[LAK on r2SCAN geometries] amorphous 1:1:4 indium-gallium-zinc oxide, O atom (bonded to 1 In, 1 Ga and 2 Zn; 3.19 Å from the defect) at an O vacancy holding one H (charge +1; as H on metal; the missing O was bonded to 1 Ga and 2 Zn; nearest metals Ga at 1.7 Å, Zn at 1.9 Å, Zn at 2.9 Å, Ga at 3.4 Å and Zn at 3.4 Å) (remark: such values missed their lab check; a learned potential made the glass): ¹⁷O NMR quadrupolar coupling parameter C_Q = -2.73 MHz
[rev-vdW-DF2] Ni(CH2CHCH2)2 adsorbed on Si-terminated NiSi2(111) (remark: this method missed its lab check on binding energies): ΔG of adsorption at 200 °C and a pressure of 10 Pa, harmonic adsorbate model = -1.48 eV, ΔG of adsorption at 300 °C and a pressure of 10 Pa, harmonic adsorbate model = -1.20 eV, ΔG of adsorption at 400 °C and a pressure of 10 Pa, harmonic adsorbate model = -0.92 eV
[HSE06//r2SCAN+rVV10] individual W atom on an uncovered GaN(101̄0) substrate (remark: the same calculation in r2SCAN+rVV10 missed its lab check on barriers; the adatom is metastable, as it's lower once it enters or rearranges the surface; it may sink or react before it hops; assumes that the spin changes freely along the path; functionals disagree on its spin): hopping diffusion barrier E_hop along the lowest-barrier direction = 1.034 eV, adatom migration barrier for hopping in the second most favourable direction = 2.702 eV
[scalar-relativistic Hartree-Fock] neutral Ti atom interacting with a neutral Ba atom in vacuum, lowest-energy state found, with respect to the isolated atoms (remark: not checked against measurements): interatomic potential energy U(r) at r = 0.3 Å = 7793.4 eV, interatomic potential energy U(r) at r = 0.35 Å = 5276.0 eV, interatomic potential energy U(r) at r = 0.4 Å = 3728.3 eV, interatomic potential energy U(r) at r = 0.45 Å = 2716.2 eV, interatomic potential energy U(r) at r = 0.5 Å = 1986.4 eV, interatomic potential energy U(r) at r = 0.6 Å = 1091.4 eV